* Sn at the Ge site of monolayer GeSe in its puckered, phosphorene-type phase (free-standing): r2SCAN+rVV10+SOC (remark: an unsure charge correction; such values missed their lab check) transition level above valence band (0/-2) 2.04 eV, transition level below conduction band (0/-2) -0.48 eV, transition level relative to the vacuum level (0/-2) -2.93 eV
* gaseous Ir(C5Me5)(C2H4), name: (ethylene)(pentamethylcyclopentadienyl)iridium: r2SCAN-D4//ωB97X-D3(BJ) (remark: not checked against measurements) vertical ionization energy 6.36 eV, adiabatic ionization energy 6.00 eV, vertical electron affinity 0.33 eV, adiabatic electron affinity 0.65 eV, anion vertical detachment energy 0.79 eV
* α-phase Al2O3(0001) surface after hydroxylation, with an areal density of bridging OH of 15.3 nm⁻², reaction O-HfCl3* + H2O → O-HfCl2(OH)* + HCl (co-reactant's ligand exchange; following O-H* + HfCl4 → O-HfCl3* + HCl; the grafted Hf is bonded to one O and two OH of the surface), 1.37 nm² simulation cell: transition-state theory on HSE06-D3(BJ)//r2SCAN+rVV10 (remark: r2SCAN+rVV10 missed its lab check on barriers; the products lie above the transition state) log10 of the rate constant of crossing the barrier in s⁻¹ (from the adsorbed state, 300 °C) 7.5, log10 of the rate constant of crossing the barrier in s⁻¹ (from the adsorbed state, 400 °C) 8.4
* H-terminated Si(100)-(2×1), one H per surface dimer atom, reaction Ru(tmm)(CO)3 → Ru(tmm)(CO)2* + CO (Ru(tmm)(CO)3 = tricarbonyl(trimethylenemethane)ruthenium) at a full inhibitor layer of butylphosphonic acid (bound by BuPO3H2 + H* → PC4H10O3* + H2; 5.1 per nm²), at a gas pressure of 10 Pa, in a 1.18 nm² simulation cell: transition-state theory on optB88-vdW//r2SCAN+rVV10 (remark: not checked against measurements; a surface atom is drawn up, over an unknown barrier; from a constrained structure, not a true saddle; its electronic state is in doubt; other bonds change too; with estimated vibrations) Arrhenius activation energy of the reaction from the adsorbed state (250 °C) 5.32 eV, log10 of the rate constant of the reaction from the adsorbed state in s⁻¹ (250 °C) -36.8, log10 of the reaction probability per collision (250 °C) -48.6
* t-phase Hf0.5Zr0.5O2 (P42/nmc) doped with 6.25% Y (cation-site basis) and 3.12% F (anion-site basis), fully relaxed Hf15Zr15Y2O62F2 supercell, one special quasi-random structure: r²SCAN (remark: not checked against measurements; the tetragonal cell is distorted, and is tetragonal only on average; the atoms moved further after the cell was relaxed, which leaves some stress) shortest edge of the pseudocubic cell 5.098 Å, middle edge of the pseudocubic cell 5.106 Å, longest edge of the pseudocubic cell 5.225 Å
* monoclinic Ga2O3, K_i migration, path: the lowest for long-range travel along one line, charge +1: r²SCAN (remark: not checked against measurements) migration barrier 0.37 eV
* m-Hf0.5Zr0.5O2 (P21/c), in-plane lattice fixed to the polar phase's (001) plane at -1% biaxial strain, most stable orientation of this phase, one Hf16Zr16O64 special quasirandom structure: LDA (remark: not checked against measurements) computed band gap 3.78 eV
* B solute atom at a CSL interface of Ir(111) and Ti(0001), 1 solute per 1.02 nm², 16:13 surface unit cell match, twist angle 13.9°, Ti strain 2.7% and 2.7%: GGA-PBEsol (remark: not checked against measurements; an idealized interface, with no sites tried inside the Ti; the interface's composition is only metastable) segregation energy from an interstitial site in bulk Ir (negative if bound) (most stable site) -1.54 eV